## MgAg2SiTe4 [I-42m]
PBEsol results
average volume per atom: 30.4 Å³/atom

## Cs4NiO4 [C2/m]
r2SCAN results
average volume per atom: 23.5 Å³/atom

## InGaAl4SbAs5 [Cm]
r2SCAN results
average volume per atom: 24.8 Å³/atom

## MnCo2Ni4Pt [Fmm2]
PBEsol results
average volume per atom: 11.3 Å³/atom